Within r2SCAN+rVV10, NaIn4I5 (R-3m, no. 166) ((0001)-plane biaxial strain: +2.4%) is found to have a total energy per atom referenced to zero strain of 1.737 meV/atom and a direction-averaged in-plane stress σip (positive for tension) of 0.289 GPa.
Within DFT-PBEsol, Cd2SeTe (P3m1) (+1.5% shear strain between [0001] and [11-20]) is found to have a total energy per atom referenced to zero strain of 0.256 meV/atom and a σ_shear of 0.176 GPa.
Cs4CrTe4 (I-42m, no. 121) was studied in DFT-HSE06, where its magnetic moment equals 0.22 μB/atom.
Within LAK, SnTe (I4/mmm) is found to have a mean density of states in a window of roughly ±0.2 eV centred on EF of 0.201 states/eV per atom and a mean carrier speed at the Fermi energy of 5.968 10⁵ m/s.
Within DFT-HSE06, Ti4Ru2NiAl9 (P4mm, no. 99) (under uniaxial strain of +3% in the [001] direction, other dimensions fixed) is found to have a mean density of states in a window of roughly ±0.4 eV centred on EF of 0.498 states/eV per atom, a total energy per atom referenced to zero strain of 7.946 meV/atom and a longitudinal stress in uniaxial tension (+) or compression (−) of 5.622 GPa.
In the lab, unstrained CdSnO3 (ilmenite, R-3) shows a band gap of 3.07 eV. CdSnO3 (R-3, no. 148) (in the unit cell of MgSnO3) was studied in SOGGA11, where its calculated Eg (direct) equals 2.411 eV.
Au3VSSe3 (R3m, no. 160) was studied in BLYP (remark: doubtful: it includes the strain energy of another functional's geometry), where its formation enthalpy equals -0.28 eV/atom.
Within DFT-PBEsol, CaRu2BSi2 (P4/mmm) is found to have a mean density of states in a window of roughly ±0.2 eV centred on EF of 0.327 states/eV per atom, a VRH shear modulus G of 104.7 GPa, an aggregate Young's modulus Y (VRH) of 259.1 GPa, a single-crystal elastic constant C11 of 393.3 GPa, a single-crystal elastic constant C12 of 107.3 GPa and a single-crystal elastic constant C13 of 54.76 GPa.